Within DFT-HSE06, Mg on Hf's site next to S on O's site in monoclinic HfO2 in P21/c (charge +1, spin 1/2, on the O site with 3 Hf at a mean 2.08 Å, about C1 symmetry, nucleus: Hf with 7 O at 2.02 to 2.25 Å and 1 S at 3.15 Å, 3.15 Å from the atom with the most spin) (remark: this charge is never the stable one) is found to have a net spin on the atom (in its Voronoi cell) of 0.003 electrons, a net p spin on the atom (in its PAW sphere) of 0.001 electrons and a net d spin on the atom (in its PAW sphere) of 0.002 electrons.